1. Hf1 S8 Zr3 in I-42m, No. 121: DFT-PBEsol hole mass (harmonic mean over directions) 0.404 m_e
2. CdZnW2O8 in P2, +0.8% uniaxial strain along [001]: DFT-PBE (remark: doubtful) hole mass (harmonic mean over directions) 1.196 m_e